Computed values

1. RuO₄/CH₃CH₂OH process for Ru, RuO₄(g) + 4 CH₃CH₂OH(g) → Ru(s) + 4 CH₃CHO(g) + 4 H₂O(g): rev-vdW-DF2 (remark: this method missed its lab check, putting depositions too far uphill) reaction energy (electronic) -2.88 eV, thermodynamic driving force as ΔG of reaction at 200 °C, each gas at 1 bar -5.55 eV, thermodynamic driving force as ΔG of reaction at 300 °C, each gas at 1 bar -6.04 eV, thermodynamic driving force as ΔG of reaction at 400 °C, each gas at 1 bar -6.53 eV
2. amorphous Na2Si2O5, reaction Na-O + H2O → Na-OH + H-O of one molecule with one Na-O bond, at one 2.2 Å bond picked as typical, with the attacked Na bonded to 6 O, and the leaving O to 1 Si and 3 Na at angles of 93°, 103° and 124° to the bond: r2SCAN+rVV10 (remark: this method missed its lab check on reaction energies; a learned potential made the glass; other bonds change too; the search is unsure in glasses with a metal; the attacked bond doesn't fully break) reaction energy relative to the gas-phase molecule and the pristine glass (negative = exothermic) 0.02 eV
3. porous organosilicate glass (SiCOH) with a CH3:Si ratio of 2:3 (Si₂₇C₁₈O₄₅H₅₄ model), one Ar atom, at one cell's lowest site, centred 2.88 Å from the nearest atom of the undisturbed glass, closest contact Ar to H 3.01 Å, at rest: r2SCAN+rVV10 (remark: the glass is a bond-switching model) Bader atomic charge Q(Ar) 0.00 e, largest atomic displacement u_max (glass atoms only) 0.17 Å, glass deformation energy E_def 0.00 eV
4. Al_Ni in NiSi₂(111) (Si-terminated, site depth 0.7 Å): rev-vdW-DF2 signed vertical distance of Al above the clean slab's top atoms 0.08 Å, deviation of the aluminum atom from the regular lattice position 0.80 Å, nearest Al–Si separation 2.49 Å, QTAIM charge of Al 1.58 e, maximum host-atom displacement 0.38 Å
5. wz-GaN:Li,Ti with 4.17% Li and 8.33% Ti as percentages of all cation sites, stress-free, one quasi-random Ga42Ti4Li2N48 cell, single domain: r2SCAN+rVV10 (remark: not checked against measurements) e33 0.83 C/m2, e31 -0.40 C/m2, e15 -0.26 C/m2, clamped-film piezoelectric coefficient e31,f -0.64 C/m2
6. cubic aluminum arsenide, antisite As on the Al sublattice (As_Al), charge +2, atom: Al with 4 As at 2.44 to 2.52 Å, 4.1 Å from the defect: HSE06 ΔSCF on r2SCAN geometries (remark: such values missed their lab check, which had only other elements) ΔEB(Al 2p) relative to the perfect crystal 0.66 eV
7. one antimony atom on free-standing monolayer 1H-MoTe₂ with oxygen in place of one tellurium of the upper face, where it lands from above: r2SCAN+rVV10 atoms-in-molecules (AIM) charge on Sb 0.11 e, Hirshfeld-partitioned spin magnetization on Sb 2.42 μ_B, spin moment of the whole cell (N↑ − N↓) 3 μ_B, shortest antimony–oxygen distance 2.93 Å
8. adsorbed WCl₆ on bare Cu(111), coverage 1.14 per nm², intact: vdW-DF2 (remark: the same calculation in r2SCAN+rVV10 missed its lab check) adsorption energy, negative when adsorption is favourable -1.46 eV
9. Ta [Im-3m], free-standing 1.17 nm thick (110) film, 5 atomic layers, with 6.5 O atoms/nm² adsorbed in an ordered layer on the top face: RPBE on rescaled r2SCAN geometries (remark: not checked against measurements) E_ads per O atom (vs. ½ O₂, negative = exothermic, ZPE excluded) -4.43 eV
10. the gas-phase dissociative electron attachment e⁻ + FeS2 → FeS⁻ + S: ωB97M-V//ωB97X-D3(BJ) (remark: not checked against measurements; a ground state's spin is unsure; spin-contaminated) reaction threshold energy from thermochemistry at 0 K 1.16 eV
11. InGaZnO₄ in a low-density amorphous state at 4.75 g/cm³, O atom (bonded to 1 In, 1 Ga and 1 Zn; 3.04 Å from the defect) at an O vacancy holding two H (charge 0; as two H on metals; the missing O was bonded to 2 In and 1 Zn; nearest metals In at 2.1 Å, In at 2.5 Å, Zn at 2.5 Å, Zn at 2.6 Å and Zn at 3.7 Å): LAK on r2SCAN geometries (remark: such values missed their lab check; a learned potential made the glass) ¹⁷O quadrupole coupling C_Q (eQV_zz/h) 5.17 MHz
12. electron-induced heterolytic cleavage SiH₃SiH → Si(SiH₃)⁺ + H⁻ in the gas phase: CCSD(T)//ωB97X-D3(BJ) (remark: not checked against measurements) reaction threshold energy from thermochemistry at 0 K 10.12 eV
13. gaseous RuH2, name: ruthenium dihydride: CCSD(T)//ωB97X-D3(BJ) (remark: not checked against measurements) vertical ionization energy 8.29 eV, adiabatic IE with rearrangement upon ionization 7.42 eV, EA_vert 0.55 eV, adiabatic electron affinity EA_ad 1.07 eV, vertical detachment energy of the anion 1.95 eV
14. the gas-phase dissociation RuO3F2⁺ (rearranged) → RuO2F2⁺ + O: ωB97M-V//ωB97X-D3(BJ) (remark: not checked against measurements; unsure, as CCSD(T) disagrees) energy change on dissociation at 0 K 2.62 eV
15. zinc-blende gallium arsenide [#216], Zn substitutional on Ga (Zn_Ga), charge -1, no free-carrier scattering, 1e20 defects/cm³: HSE06 (partly with r2SCAN force constants) + T-matrix and Boltzmann transport (remark: the same calculation in r2SCAN missed its lab check on dopants that give free carriers; the defect's scattering is probably a little low; the change in the bonds probably reaches beyond the atoms calculated) reduction in lattice thermal conductivity at 300 K 12 %, added lattice thermal resistivity Δ(1/κL) at 300 K 2.9 m K/kW
16. SiO₂/4H-SiC structure with polar interfaces, C atom (bonded to 1 H at 1.08 Å and 3 Si at 1.86 to 1.87 Å; bonded to the added H; 3.9 Å into the 4H-SiC from the interface at the Si face (0001) of 4H-SiC) at a Si vacancy with added 4 H (charge 0; 3.2 Å into the 4H-SiC from the interface at the Si face (0001) of 4H-SiC) in a stack: PBEsol ΔSCF on HSE06 geometries (remark: atoms' shifts narrowly missed their lab check; one small model of the interface) C 1s core-level shift relative to the same atom in the defect-free structure 0.01 eV, C 1s chemical shift due to initial-state effects, relative to the same atom in the defect-free system -0.24 eV, final-state relaxation contribution to the C 1s BE shift vs. the same atom with no defect 0.25 eV
17. the gas-phase dissociative ionization e⁻ + TeCl(NCO) → TeCl⁺ + NCO + 2 e⁻: r2SCAN-D4//ωB97X-D3(BJ) (remark: not checked against measurements) reaction threshold energy from thermochemistry at 0 K 11.17 eV
18. ZrO₂ in the tetragonal P42/nmc phase, clamped to the polar phase's (001) plane at -1% biaxial strain, in its own lowest orientation: r2SCAN+rVV10 (remark: not checked against measurements) tr(ε∞)/3 5.10
19. the aqueous cleavage of the Si-O bond of Si(NH2)3-OSiH3 (a cluster model of silicon oxynitride) by HF with H3O⁺, 3 further explicit waters, etchant at 1 mol/L, its parts already together, an alternative to the lowest path found, associative path: PBE0-D3(BJ)/SMD//B3LYP-D4 (remark: this method missed its lab check) activation free energy at 25 °C (largest rise from the reactants or any earlier minimum) 100.7 kJ/mol
20. the reaction TaH(Cp)* → Ta(Cp)* + H* on N-terminated ε-TaN(10-11): harmonic transition-state theory on optB88-vdW//rev-vdW-DF2 (remark: the same calculation in rev-vdW-DF2 missed its lab check on barriers) lg(k_fwd/s⁻¹) at 200 °C 7.8, lg(k_fwd/s⁻¹) at 300 °C 8.8, lg(k_fwd/s⁻¹) at 400 °C 9.5, log10 of the backward rate constant in site⁻¹ s⁻¹ at 300 °C and unit coverages 8.3
21. one Cl atom replacing one O atom in amorphous In-Zn oxide (In:Zn atomic ratio 1:1), Fermi level at the conduction band minimum, against ½Cl2 and ½O2: HSE06 (remark: a learned potential made the glass; not checked against measurements; some sites trap no further electrons) σ(E_f) over sites, q = +1 0.36 eV
22. Si atom adsorbed on the Ca/Si-terminated R-3m-CaSi₂(10-11) surface, ideal cut, lowest-energy termination: RPBE (remark: the same calculation in r2SCAN missed its lab check on pure metals' adatoms; uses lower magnetic states in which it wasn't relaxed; this ideal face wouldn't be stable in equilibrium) Em (∥ [010]) 1.26 eV
23. Si(100)-(2×1), with one OH and one H on each dimer, and every OH on the same side of the row, etch step (*Si)2(*SiH)Si(OH) + HF(g) → (*Si)(*SiH)SiF(OH) + *SiH (HF breaking the Si-Si back bond), 1.18 nm² cell: ωB97M-V//r2SCAN+rVV10 with a CCSD(T) cluster correction (remark: r2SCAN+rVV10 missed its lab check on barriers) reaction barrier with respect to the adsorbed reactant 2.04 eV, ΔETS (relative to the separated reactants) 1.40 eV, reverse reaction barrier 2.23 eV
24. anatase-phase TiO₂ in which 2 Ga and 1 W replace Ti atoms in a cell of 8 formula units, lowest arrangement found, stress-free, space group Cm, the ideal anatase cell's axes a ≤ b: LDA (remark: the same calculation in PBEsol on the r2SCAN+rVV10 structure missed its lab check) aa component of the electronic dielectric tensor 6.02, ε^∞_bb 5.93, c-axis electronic dielectric constant 5.65